DFT results

* Hf5VRu4(1 1 0) surface (No. 123), film thickness 6.8 Å: HSE06 (remark: doubtful: it includes the strain energy of another functional's geometry) surface energy 2.20 J/m²
* Ti3InAl2(1 1 0) surface (No. 123), film thickness 8.1 Å: PET-OMat-S (machine-learned potential) surface energy 1.42 J/m²
* TiSiO4 (P-421m), (100) surface, 6.6 Å film: TM (remark: doubtful: it includes the strain energy of another functional's geometry) surface energy 1.11 J/m²
* Li2BrI(0 1 0) surface (No. 8), film thickness 8.6 Å: PET-OMat-S+D3(BJ) (machine-learned potential) surface energy 0.27 J/m²
* Sr4S3(10-11) surface (No. 166), film thickness 10.9 Å: r²SCAN+SOC (remark: doubtful: it includes the strain energy of another functional's geometry) surface energy 0.88 J/m²
* TaW2Mo (F-43m), (110) surface, 4.5 Å film: HSE06 (remark: doubtful: it includes the strain energy of another functional's geometry) surface energy 3.31 J/m²
* Zr3Ga7 (C2/m), (100) surface, 15.0 Å film: r2SCAN surface energy 1.39 J/m²
* YGaF6 (Fm-3m), (001) surface, 12.2 Å film: r2SCAN surface energy 0.74 J/m²
* Ta5NbMo6(0 0 1) surface (No. 71), film thickness 6.8 Å: PET-OMat-S (machine-learned potential) surface energy 2.65 J/m²
* WCu4Al3(1 1 0) surface (No. 123), film thickness 9.7 Å: HSEsol (remark: doubtful: it includes the strain energy of another functional's geometry) surface energy 1.47 J/m²
* LaRhAsO(1 0 0) surface (No. 129), film thickness 6.1 Å: mBEEF (remark: doubtful: it includes the strain energy of another functional's geometry) surface energy 1.00 J/m²
* Nb5Ga3(1 0 1) surface (No. 140), film thickness 6.8 Å: PBEsol surface energy 2.36 J/m²